Calculated properties

Q: What does r2SCAN give for iridium-193 Mössbauer spectra of Rb3K2IrO6 (rubidium potassium iridium oxide) (No. 12)?
A: The Mössbauer quadrupole splitting of iridium is -1.59 mm/s, the principal EFG component Vzz at the Ir site is -10.3 ×10²¹ V/m² and the EFG asymmetry parameter η at the Ir site is 0.13.

Q: What does r2SCAN give for iridium-193 Mössbauer spectra of Y-Ir-Zn-Al compound Y2Ir2ZnAl (No. 72)?
A: The Mössbauer quadrupole splitting of iridium is -1.56 mm/s, the principal EFG component Vzz at the Ir site is -10.0 ×10²¹ V/m² and the EFG asymmetry parameter η at the Ir site is 0.23.

Task: estimate the r2SCAN result for iridium-193 Mössbauer spectra of Mg-Nb-Ir compound MgNb2Ir2 (No. 127).
Answer: Mössbauer quadrupole splitting of iridium -0.52 mm/s, principal EFG component Vzz at the Ir site -3.25 ×10²¹ V/m² and EFG asymmetry parameter η at the Ir site 0.48

Q: What does r2SCAN give for gold-197 Mössbauer spectra of SrAu2F8 (strontium gold fluoride) (No. 97)?
A: The Mössbauer quadrupole splitting of gold is -2.40 mm/s, the principal EFG component Vzz at the Au site is -22.7 ×10²¹ V/m² and the EFG asymmetry parameter η at the Au site is 0.03.

Task: estimate the r2SCAN result for gold-197 Mössbauer spectra of Pt-Cu-Au compound PtCu2Au (No. 65).
Answer: Mössbauer quadrupole splitting of gold 1.35 mm/s, principal EFG component Vzz at the Au site 11.0 ×10²¹ V/m² and EFG asymmetry parameter η at the Au site 0.98

Task: estimate the r2SCAN result for gold-197 Mössbauer spectra of La2Pt3AuAs4 (lanthanum platinum gold arsenide) (No. 115).
Answer: Mössbauer quadrupole splitting of gold -0.53 mm/s, principal EFG component Vzz at the Au site -5.01 ×10²¹ V/m² and EFG asymmetry parameter η at the Au site 0.00

Task: estimate the r2SCAN result for iridium-193 Mössbauer spectra of Ir-Cu-Zn compound IrCu2Zn2 (No. 15).
Answer: Mössbauer quadrupole splitting of iridium 1.28 mm/s, principal EFG component Vzz at the Ir site 8.01 ×10²¹ V/m² and EFG asymmetry parameter η at the Ir site 0.45

Q: What does r2SCAN+rVV10 give for gold-197 Mössbauer spectra of RbNaAu2Se2 (rubidium sodium gold selenide) (No. 38)?
A: The Mössbauer quadrupole splitting of gold is -4.84 mm/s, the principal EFG component Vzz at the Au site is -45.6 ×10²¹ V/m² and the EFG asymmetry parameter η at the Au site is 0.04.

Task: estimate the r2SCAN+rVV10 result for iridium-193 Mössbauer spectra of SnIrSe3 (tin iridium selenide) (No. 11).
Answer: Mössbauer quadrupole splitting of iridium 1.34 mm/s, principal EFG component Vzz at the Ir site 8.44 ×10²¹ V/m² and EFG asymmetry parameter η at the Ir site 0.45

Q: What does r2SCAN give for the 193Ir Mössbauer spectrum of Zr2IrAl (P21/m)?
A: The Mössbauer quadrupole splitting of iridium is 2.91 mm/s, the principal EFG component Vzz at the Ir site is 18.7 ×10²¹ V/m² and the EFG asymmetry parameter η at the Ir site is 0.24.

Q: What does r2SCAN give for the 193Ir Mössbauer spectrum of Mg4IrBi (C2/c)?
A: The Mössbauer quadrupole splitting of iridium is -6.69 mm/s, the principal EFG component Vzz at the Ir site is -43.4 ×10²¹ V/m² and the EFG asymmetry parameter η at the Ir site is 0.08.

Q: What does r2SCAN give for the 193Ir Mössbauer spectrum of IrPdSi2 (Pmc21)?
A: The Mössbauer quadrupole splitting of iridium is 2.12 mm/s, the principal EFG component Vzz at the Ir site is 13.7 ×10²¹ V/m² and the EFG asymmetry parameter η at the Ir site is 0.14.

Q: What does r2SCAN give for iridium-193 Mössbauer spectra of ZnMnIrO6 (zinc manganese iridium oxide) (No. 163)?
A: The Mössbauer quadrupole splitting of iridium is 1.00 mm/s, the principal EFG component Vzz at the Ir site is 6.18 ×10²¹ V/m² and the EFG asymmetry parameter η at the Ir site is 0.55.

Q: What does r2SCAN give for the 193Ir Mössbauer spectrum of La2IrAuC (P4/mmm)?
A: The Mössbauer quadrupole splitting of iridium is -11.34 mm/s, the principal EFG component Vzz at the Ir site is -73.5 ×10²¹ V/m² and the EFG asymmetry parameter η at the Ir site is 0.00.

Q: What does r2SCAN give for gold-197 Mössbauer spectra of Rb3AuSi4 (rubidium gold silicide) (No. 59)?
A: The Mössbauer quadrupole splitting of gold is -5.28 mm/s, the principal EFG component Vzz at the Au site is -49.7 ×10²¹ V/m² and the EFG asymmetry parameter η at the Au site is 0.11.

Task: estimate the r2SCAN result for the 193Ir Mössbauer spectrum of Zr3NiIrAuZn3 (P-6).
Answer: Mössbauer quadrupole splitting of iridium 6.11 mm/s, principal EFG component Vzz at the Ir site 39.6 ×10²¹ V/m² and EFG asymmetry parameter η at the Ir site 0.00

Task: estimate the r2SCAN+rVV10 result for gold-197 Mössbauer spectra of Ba2AuS3 (barium gold sulfide) (No. 71).
Answer: Mössbauer quadrupole splitting of gold 3.51 mm/s, principal EFG component Vzz at the Au site 31.3 ×10²¹ V/m² and EFG asymmetry parameter η at the Au site 0.59

Q: What does r2SCAN give for iridium-193 Mössbauer spectra of Ca3IrIn3Ge2 (calcium iridium indium germanide) (No. 189)?
A: The Mössbauer quadrupole splitting of iridium is 1.01 mm/s, the principal EFG component Vzz at the Ir site is 6.54 ×10²¹ V/m² and the EFG asymmetry parameter η at the Ir site is 0.00.

Task: estimate the r2SCAN result for gold-197 Mössbauer spectra of Pd8AuSb2 (palladium gold antimonide) (No. 12).
Answer: Mössbauer quadrupole splitting of gold -0.75 mm/s, principal EFG component Vzz at the Au site -6.98 ×10²¹ V/m² and EFG asymmetry parameter η at the Au site 0.21

Task: estimate the r2SCAN result for gold-197 Mössbauer spectra of Mg-Pt-Au compound Mg6PtAu2 (No. 189).
Answer: Mössbauer quadrupole splitting of gold 0.37 mm/s, principal EFG component Vzz at the Au site 3.44 ×10²¹ V/m² and EFG asymmetry parameter η at the Au site 0.00

Q: What does r2SCAN give for gold-197 Mössbauer spectra of Sr-Ag-Au compound SrAgAu (No. 62)?
A: The Mössbauer quadrupole splitting of gold is 1.87 mm/s, the principal EFG component Vzz at the Au site is 17.3 ×10²¹ V/m² and the EFG asymmetry parameter η at the Au site is 0.33.

Task: estimate the r2SCAN result for iridium-193 Mössbauer spectra of La-Rh-Ir compound La3Rh7Ir2 (No. 166).
Answer: Mössbauer quadrupole splitting of iridium -1.16 mm/s, principal EFG component Vzz at the Ir site -7.51 ×10²¹ V/m² and EFG asymmetry parameter η at the Ir site 0.00

Task: estimate the r2SCAN result for the 197Au Mössbauer spectrum of Li4Au2CdAl (P-4m2).
Answer: Mössbauer quadrupole splitting of gold 0.78 mm/s, principal EFG component Vzz at the Au site 6.81 ×10²¹ V/m² and EFG asymmetry parameter η at the Au site 0.70

Task: estimate the r2SCAN result for gold-197 Mössbauer spectra of Ac-Pd-Au compound Ac2Pd2Au (No. 65).
Answer: Mössbauer quadrupole splitting of gold -3.08 mm/s, principal EFG component Vzz at the Au site -29.0 ×10²¹ V/m² and EFG asymmetry parameter η at the Au site 0.06

Q: What does r2SCAN give for the 197Au Mössbauer spectrum of Sr2AgAu (Amm2)?
A: The Mössbauer quadrupole splitting of gold is 1.40 mm/s, the principal EFG component Vzz at the Au site is 12.6 ×10²¹ V/m² and the EFG asymmetry parameter η at the Au site is 0.56.

Task: estimate the r2SCAN result for iridium-193 Mössbauer spectra of La-Ir-Al compound LaIrAl2 (No. 63).
Answer: Mössbauer quadrupole splitting of iridium 4.23 mm/s, principal EFG component Vzz at the Ir site 27.2 ×10²¹ V/m² and EFG asymmetry parameter η at the Ir site 0.22

Q: What does r2SCAN give for the 193Ir Mössbauer spectrum of Y8IrAu2 (C2/m)?
A: The Mössbauer quadrupole splitting of iridium is -1.50 mm/s, the principal EFG component Vzz at the Ir site is -9.45 ×10²¹ V/m² and the EFG asymmetry parameter η at the Ir site is 0.44.

Q: What does r2SCAN+rVV10 give for the 197Au Mössbauer spectrum of C15H19AuClN3O (P-1)?
A: The Mössbauer quadrupole splitting of gold is -6.97 mm/s, the principal EFG component Vzz at the Au site is -65.7 ×10²¹ V/m² and the EFG asymmetry parameter η at the Au site is 0.01.

Task: estimate the r2SCAN+rVV10 result for gold-197 Mössbauer spectra of Sr2AuP (strontium gold phosphide) (No. 11).
Answer: Mössbauer quadrupole splitting of gold 2.88 mm/s, principal EFG component Vzz at the Au site 26.6 ×10²¹ V/m² and EFG asymmetry parameter η at the Au site 0.36

Task: estimate the r2SCAN result for the 197Au Mössbauer spectrum of Ba4AuSi22 (Ama2).
Answer: Mössbauer quadrupole splitting of gold -0.29 mm/s, principal EFG component Vzz at the Au site -2.73 ×10²¹ V/m² and EFG asymmetry parameter η at the Au site 0.12

Task: estimate the r2SCAN result for iridium-193 Mössbauer spectra of Al3Ir2CoZrHf2 (No. 38).
Answer: Mössbauer quadrupole splitting of iridium 6.63 mm/s, principal EFG component Vzz at the Ir site 43.0 ×10²¹ V/m² and EFG asymmetry parameter η at the Ir site 0.04

Q: What does r2SCAN give for gold-197 Mössbauer spectra of Ca-Mg-Au compound Ca3Mg2Au3 (No. 193)?
A: The Mössbauer quadrupole splitting of gold is 2.27 mm/s, the principal EFG component Vzz at the Au site is 21.2 ×10²¹ V/m² and the EFG asymmetry parameter η at the Au site is 0.22.